Calculations on the (001) surface plane of cubic ScN (11.3 Å thick layer) with r2SCAN+D3(BJ)-ATM yield an ionization potential of 3.7 eV.